Calculated properties

## Rb2PdH4 in P42/mnm
DFT (r2SCAN) results
frequency of the strongest IR mode: 1520 cm⁻¹
absolute infrared intensity of the most intense band: 1697 km/mol
IR intensity summed over all modes: 3883 km/mol
highest polar LO phonon frequency: 1588 cm⁻¹

## MnV2Se4 in C2/m, no. 12, T/K = 600
DFT (r2SCAN) results
frequency at 50% cumulative lattice thermal conductivity: 62 cm⁻¹
frequency at 90% cumulative lattice thermal conductivity: 127 cm⁻¹